Calculated properties

Compound	Case	Method	Remark	Result
splitting of surface-bound CH2CHCH2 into surface-bound CH2CHCH and H on the Co/Si-terminated (100) face of CoSi already carrying 13.7 adsorbed silicon atoms per square nanometer	1.17 nm² cell	rev-vdW-DF2	this method missed its lab check on clean surfaces' barriers; the surface itself rearranges; the layer rearranges into a higher form than its reference, and a lower one may exist; the barrier may be far too high, as the path may not begin at the reactant's lowest pose	forward activation barrier from the adsorbed reactant 2.07 eV
the reaction CH2C(C)CH* → CH2C(C)C* + H* on Ru(0001)	-	optB88-vdW//rev-vdW-DF2	the same calculation in rev-vdW-DF2 missed its lab check	forward activation barrier from the adsorbed reactant 0.85 eV
the reaction cyclo[CH(Si)CHCHCHCH]* → (Cp)* + Si* on Ru/Si-terminated CsCl-type RuSi(110)	-	r2SCAN+rVV10//rev-vdW-DF2	the same calculation in rev-vdW-DF2 missed its lab check	forward activation barrier from the adsorbed reactant 0.57 eV
CH3C(CH)N(a) → CH2C(CH)N(a) + H(a) on the Mo(111) facet	-	RPBE//rev-vdW-DF2	-	forward activation barrier from the adsorbed reactant 1.06 eV
reaction cyclo[CH2CH2CHCHCH]* → CpH* + H* on Sc/Si-terminated ScSi(010) (axes c < a < b)	-	RPBE//rev-vdW-DF2	the barrier may be too low, as DFT didn't follow the whole path	forward activation barrier from the adsorbed reactant 0.97 eV
dissociation of adsorbed Al(Me-amd)(CH3)2 into adsorbed Al(CH3)2 and adsorbed Me-amd on the Al/Sc-terminated (111) surface of Al3Sc	Me-amd: N,N'-dimethylacetamidinate	rev-vdW-DF2	this method missed its lab check	forward activation barrier from the adsorbed reactant 0.39 eV; transition-state energy referenced to the vapour-phase reactant -0.93 eV
RhO2(a) → RhO(a) + O(a) on the Rh(111) facet	-	optB88-vdW//rev-vdW-DF2	the same calculation in rev-vdW-DF2 missed its lab check	forward activation barrier from the adsorbed reactant 0.24 eV
C–C bond scission (C2* → 2 C*) on the Al–Ni-terminated (110) surface of NiAl	-	RPBE//rev-vdW-DF2	a much lower path may exist	forward activation barrier from the adsorbed reactant 2.13 eV